Calculated properties

SiGe (F-43m) with Sb on 6.25% of the Si sites (1.5×10²¹ cm⁻³), ordered alloy, periodic array of neutral dopants, at the undoped r2SCAN lattice, no spin-orbit coupling
functional: HSE06 on r²SCAN geometries
remark: not checked against measurements
Fermi velocity relative to that of the undoped band, corrected for supercell zone folding: 1.01
Bloch spectral weight of the unfolded band at the Fermi level EF: 93 %
fraction of the band's weight on antimony at the Fermi surface: 8.9 %
percentage contribution of the replaced atom to the undoped band at the Fermi level: 3.0 %